DFT results

DFT (LDA) run on NbSn2S6 (space group P-3m1, no. 164), pressure: 6 GPa (remark: without LO-TO splitting) finished: highest phonon wavenumber at q = 0 (without LO–TO splitting) = 392 cm^-1